{"formula": "Sc3Te4", "sg": "R3m", "xc": "r2SCAN+rVV10", "elastic constant (C11) [GPa]": 79.9, "elastic constant (C12) [GPa]": 21.9, "elastic constant (C13) [GPa]": 17.1, "elastic constant (C33) [GPa]": 48.1, "elastic constant (C44) [GPa]": 10.2, "elastic constant (C14) [GPa]": -0.1}